DFT results

| formula | method | remark | adsorption energy from the free atom, once it has entered or rearranged the surface [eV] |
|---|---|---|---|
| a single Al adatom at an A step (with a square microfacet), with Ag in every second site of its edge, of Al(111) | r2SCAN+rVV10 | this method missed its lab check on metal adatoms; the added element's arrangement is assumed; one such structure, met by chance | -3.632 |
| one Fe adatom on Si(111):Cl (one Cl on each surface Si) | r2SCAN+rVV10 | this method missed its lab check on metal adatoms; one such structure, met by chance | -3.247 |
| isolated Al adatom at the B-type step (triangular microfacet) on Zn(0001) | r2SCAN+rVV10 | this method missed its lab check on metal adatoms; one such structure, met by chance | -3.304 |
| Re_1 on Au(100) | r2SCAN+rVV10 | this method missed its lab check on metal adatoms; one such structure, met by chance | -4.541 |
| single Ru adatom on the Ta(110) surface alloy with 25 at.% Mg in the outermost layer | r2SCAN+rVV10 | this method missed its lab check on metal adatoms; the added element's arrangement is assumed; one such structure, met by chance | -8.386 |